InGaZnO$_{4}$ (amorphous, quench rate = 270 K/ps), O atom (bonded to 2 In and 1 Zn; 2.77 Å from the defect) at an O vacancy holding one H (charge +1; as H on metal; the missing O was bonded to 2 In and 1 Ga; nearest metals Ga at 1.9 Å, In at 2.3 Å, In at 2.6 Å, Zn at 2.8 Å and In at 3.1 Å) / LAK on r2SCAN geometries (remark: such values missed their lab check; a learned potential made the glass) / quadrupole coupling C_Q of ¹⁷O 5.37 MHz